DFT results

Cd2SnSiP4 (space group I-4), Na_Cd center by r2SCAN, against HSE06's band edges -> energy of the defect's acceptor level (E_VBM = 0) 0.20 eV, depth ΔE of the deepest defect level from the closer of Ec and Ev 0.20 eV
Zn2SiO4 phase IV, Na_Zn center by r2SCAN, against HSE06's band edges -> energy of the defect's acceptor level (E_VBM = 0) 1.31 eV, depth ΔE of the deepest defect level from the closer of Ec and Ev 1.31 eV
alpha-As4S4, Ga_As center by r2SCAN+rVV10, against HSE06's band edges -> energy of the defect's acceptor level (E_VBM = 0) 1.79 eV, depth ΔE of the deepest defect level from the closer of Ec and Ev 0.47 eV, defect emission peak energy 1.33 eV, classical energy barrier to non-radiative capture at the defect 0.98 eV
zinc-blende InP, Ni_In center by r2SCAN, against HSE06's band edges -> energy of the defect's acceptor level (E_VBM = 0) 0.57 eV, depth ΔE of the deepest defect level from the closer of Ec and Ev 0.57 eV
CaAl2O4 (space group P21/c), Zn_Al center by r2SCAN, against HSE06's band edges -> energy of the defect's acceptor level (E_VBM = 0) 2.16 eV, depth ΔE of the deepest defect level from the closer of Ec and Ev 2.16 eV, defect emission peak energy 2.49 eV, classical energy barrier to non-radiative capture at the defect 0.96 eV
MgHgTe2 (space group R3m), Rb_Mg center by r2SCAN+rVV10, against HSE06's band edges -> energy of the defect's acceptor level (E_VBM = 0) 0.39 eV, depth ΔE of the deepest defect level from the closer of Ec and Ev 0.39 eV, defect emission peak energy 0.31 eV, classical energy barrier to non-radiative capture at the defect 0.07 eV
Al4C2SeS (space group I-4), Ag_Al center by r2SCAN, against HSE06's band edges -> energy of the defect's acceptor level (E_VBM = 0) 1.41 eV, depth ΔE of the deepest defect level from the closer of Ec and Ev 0.88 eV, defect emission peak energy 1.13 eV, classical energy barrier to non-radiative capture at the defect 1.18 eV
cinnabar-type HgSe, Na_Hg center by r2SCAN+rVV10, against HSE06's band edges -> energy of the defect's acceptor level (E_VBM = 0) 0.34 eV, depth ΔE of the deepest defect level from the closer of Ec and Ev 0.34 eV, defect emission peak energy 0.78 eV, classical energy barrier to non-radiative capture at the defect 0.49 eV
Ga7AlP8 (space group F-43m), Cd on Al's site by a hydrogen-like model (on r2SCAN's band mass) (remark: a hydrogen-like estimate) -> energy of the defect's acceptor level (E_VBM = 0) 0.07 eV, depth ΔE of the deepest defect level from the closer of Ec and Ev 0.07 eV
Zn3BeS4 (space group R3m), Sb on S's site by r2SCAN, against HSE06's band edges -> energy of the defect's acceptor level (E_VBM = 0) 1.71 eV, depth ΔE of the deepest defect level from the closer of Ec and Ev 1.71 eV
Ag2HgGeTe2S2 (space group C2), In_Ge center by a hydrogen-like model (on r2SCAN+rVV10's band mass) (remark: a hydrogen-like estimate) -> energy of the defect's acceptor level (E_VBM = 0) 0.04 eV, depth ΔE of the deepest defect level from the closer of Ec and Ev 0.04 eV
Mg4CdTe5 (space group P3m1), Tl_Mg center by r2SCAN+rVV10, against HSE06's band edges -> energy of the defect's acceptor level (E_VBM = 0) 1.59 eV
eulytine (Bi4Si3O12), F_i center by r2SCAN, against HSE06's band edges -> energy of the defect's acceptor level (E_VBM = 0) 0.91 eV, depth ΔE of the deepest defect level from the closer of Ec and Ev 0.91 eV
CuAu-ordered InGaP2 (space group P-4m2), Ni on Ga's site by r2SCAN, against HSE06's band edges -> energy of the defect's acceptor level (E_VBM = 0) 0.54 eV, depth ΔE of the deepest defect level from the closer of Ec and Ev 0.54 eV
CdZn4Te5 (space group P3m1), Sb_Te center by r2SCAN+rVV10, against HSE06's band edges -> energy of the defect's acceptor level (E_VBM = 0) 0.74 eV, depth ΔE of the deepest defect level from the closer of Ec and Ev 0.74 eV
Sr5Sb2O2 (space group Ima2), Sn_Sb center by r2SCAN+rVV10, against HSE06's band edges -> energy of the defect's acceptor level (E_VBM = 0) 0.78 eV, depth ΔE of the deepest defect level from the closer of Ec and Ev 0.78 eV
MgZnTe2 (space group P-4m2), Ag on Mg's site by r2SCAN+rVV10, against HSE06's band edges -> energy of the defect's acceptor level (E_VBM = 0) 0.63 eV, depth ΔE of the deepest defect level from the closer of Ec and Ev 0.63 eV
3R-MoSe2, vanadium incorporated on the molybdenum sublattice by a hydrogen-like model (on r2SCAN+rVV10's band mass) (remark: a hydrogen-like estimate) -> energy of the defect's acceptor level (E_VBM = 0) 0.08 eV, depth ΔE of the deepest defect level from the closer of Ec and Ev 0.08 eV
MgSnAsP (space group I212121), F_i center by a hydrogen-like model (on r2SCAN+rVV10's band mass) (remark: a hydrogen-like estimate) -> energy of the defect's acceptor level (E_VBM = 0) 0.04 eV, depth ΔE of the deepest defect level from the closer of Ec and Ev 0.04 eV